{"compound": "MgHg4Te5", "space_group": "P3m1", "method": "r²SCAN+rVV10", "remark": "without LO-TO splitting", "ω_max(Γ) [1/cm]": 269}
{"compound": "GeSi2Se6", "space_group": "C2/c", "method": "r²SCAN+rVV10", "remark": "without LO-TO splitting", "ω_max(Γ) [1/cm]": 464}
{"compound": "Au2Cs2Se3", "space_group": "C2/c", "method": "r²SCAN+rVV10", "remark": "without LO-TO splitting", "ω_max(Γ) [1/cm]": 244}
{"compound": "BaNi2As2O8", "space_group": "R-3", "method": "r²SCAN+U", "remark": "without LO-TO splitting", "ω_max(Γ) [1/cm]": 904}
{"compound": "C7H6N4S", "space_group": "P-1", "method": "r²SCAN+rVV10", "remark": "without LO-TO splitting", "ω_max(Γ) [1/cm]": 3137}
{"compound": "Np3CaK4O12", "space_group": "Im-3m", "method": "r2SCAN", "remark": "without LO-TO splitting", "ω_max(Γ) [1/cm]": 772}
{"compound": "CaCr(CO3)2", "space_group": "P-1", "method": "r²SCAN+U", "remark": "without LO-TO splitting", "ω_max(Γ) [1/cm]": 1507}
{"compound": "Ca2FePdO6", "space_group": "C2/m", "method": "r²SCAN+U", "remark": "has imaginary modes; without LO-TO splitting", "ω_max(Γ) [1/cm]": 601}
{"compound": "CrN4H10S2O8", "space_group": "P-1", "method": "r²SCAN+rVV10", "remark": "without LO-TO splitting", "ω_max(Γ) [1/cm]": 3421}
{"compound": "VInCaF6", "space_group": "P312", "method": "r²SCAN+U", "remark": "without LO-TO splitting", "ω_max(Γ) [1/cm]": 499}
{"compound": "SnSr3S4", "space_group": "Pmmm", "method": "r²SCAN+rVV10", "remark": "has imaginary modes; without LO-TO splitting", "ω_max(Γ) [1/cm]": 252}
{"compound": "huangite (CaAl6S4O28H12)", "method": "r²SCAN+rVV10", "remark": "without LO-TO splitting", "ω_max(Γ) [1/cm]": 3654}